Computed values

r²SCAN+rVV10 gives Pd(111) on Mo2C(111) (ζ-Fe2N structure) a work of separation (WoS) of 3.83 J/m2, an adhesion energy W<sub>ad</sub> (capped at twice the metal's surface energy) of 3.78 J/m2, a contact angle (CA) of 0 ° and an interface distance d<sub>int</sub> of 1.57 Å.
r²SCAN+rVV10 with HSE06 band edges predicts that cubic InP(110) with a trigonal Mg<sub>3</sub>Sb<sub>2</sub>(10-11) overlayer has a valence-band edge of Mg<sub>3</sub>Sb<sub>2</sub> above that of InP of 0.900 eV and a conduction-band edge of Mg<sub>3</sub>Sb<sub>2</sub> above that of InP of 0.0355 eV.
r²SCAN+rVV10 gives a film of hexagonal WC(10-10) on cubic antiperovskite Ca<sub>3</sub>PN(100), coincidence cell 2 a minimum interfacial distance of 1.24 Å and an interface dipole Δ of 3.23 eV.
r²SCAN+rVV10 predicts that Imm2 Cu2GeTe3(010) on R32 Ga7Te10(01-12) has a minimum interfacial distance of 2.58 Å and an interface dipole Δ of -0.625 eV.
r²SCAN+rVV10 with HSE06 band edges predicts that a vertical antimonene/WSTe heterostructure of monolayers (remark: this method failed a lab check: barrier for holes) has a valence-band edge of WSTe above that of antimonene of 0.177 eV.
r²SCAN+rVV10 predicts that a film of cubic Nb<sub>3</sub>Sn(110) on brownmillerite Ca<sub>2</sub>Al<sub>2</sub>O<sub>5</sub>(010) (remark: this method failed a lab check: work of separation) has a work of interfacial separation of 2.37 J/m2.
r²SCAN+rVV10 predicts that a film of tetragonal MoB(001) on cubic GaSb(110), coincidence cell 2 has a minimum interfacial distance of 2.17 Å and an interface dipole Δ of 0.527 eV.
r²SCAN+rVV10 gives V(110) on ZrO<sub>2</sub>(−111) (baddeleyite type) (remark: this method failed a lab check: a work of adhesion's change between two substrates) a work of separation (WoS) of 2.62 J/m2, an adhesion energy W<sub>ad</sub> (capped at twice the metal's surface energy) of 2.62 J/m2 and a contact angle (CA) of 95.9 °.